{"formula": "c-In2O3", "case": "bromine-on-oxygen substitution, charge +2, spin 1/2, about C1 symmetry, nucleus: In with 6 O at 2.13 to 2.28 Å, 2.28 Å from the atom with the most spin", "xc": "HSE06 hybrid DFT", "remark": "the isotropic part lacks core polarization", "A(¹¹⁵In) principal value (smallest in magnitude) [MHz]": -54.8, "A(¹¹⁵In) principal value (second largest in magnitude) [MHz]": -56.1, "principal ¹¹⁵In hyperfine coupling constant of largest magnitude [MHz]": -61.2}